| Crystal | System | Functional | Remark | Initial-state chemical shift of the O 1s binding energy from its mean in the defect-free film [eV] | Initial-state contribution to the O 1s binding energy shift, referenced to the same atom with no defect present [eV] |
|---|---|---|---|---|---|
| amorphous 3:2:1 indium-gallium-zinc oxide | O atom (neighbours In at 2.08 Å (which has 5 O), In at 2.16 Å (5 O), In at 2.34 Å (6 O); 2.19 Å from the defect) at an O vacancy holding two H (charge 0; as two H on metals; the missing O was bonded to 2 In, 1 Ga and 1 Zn; nearest metals Zn at 1.7 Å, Ga at 2.0 Å, In at 2.8 Å, In at 2.8 Å and In at 3.2 Å) | r²SCAN | not checked against measurements; a learned potential made the glass; includes a lasting rearrangement of the glass; with the core hole its sign may differ | 0.52 | 0.76 |